CdRh2O4 (Fd-3m), (111) surface
functional: r²SCAN
surface energy: 1.77 J/m²

Heusler Co2VSi, (111) surface
functional: r²SCAN
surface energy: 2.73 J/m²

TaNb2C3 (Immm), (105) surface
functional: r²SCAN
surface energy: 1.99 J/m²

CrGa4 (Im-3m), (310) surface, spin-unpolarized
functional: r²SCAN
surface energy: 1.73 J/m²

Mg2MnPd5 (Pbam), (201) surface
functional: r²SCAN
surface energy: 1.38 J/m²

BaZn2Sb2 (Pnma), (010) surface
functional: r2SCAN+rVV10
surface energy: 0.65 J/m²

Sc3RhO6 (R-3), (11-23) surface
functional: r²SCAN
remark: may be polar
surface energy: 1.63 J/m²

HfCoGe (Pnma), (201) surface
functional: r²SCAN
surface energy: 2.16 J/m²

MnAl2Si (P42nm), (112) surface, no spin
functional: r²SCAN
remark: may be polar
surface energy: 1.85 J/m²

PtSnSe (P2_13), (100) surface
functional: r2SCAN+rVV10
surface energy: 1.14 J/m²

ordered HgGeAs1.5P0.5 (C2), (110) surface
functional: r2SCAN+rVV10
surface energy: 0.67 J/m²

Tl2PbZrS4 (C2/c), (310) surface
functional: r²SCAN
surface energy: 0.26 J/m²